DFT results

* amorphous InGaZnO4 generated with a cooling rate of 270 K/ps, O atom (bonded to 2 In, 1 Ga and 1 Zn at 1.89 to 2.28 Å), defect-free, melt-quenched sample 5: HSE06 on r2SCAN geometries (remark: such values missed their lab check; a learned potential made the glass) quadrupole coupling C_Q of ¹⁷O -1.60 MHz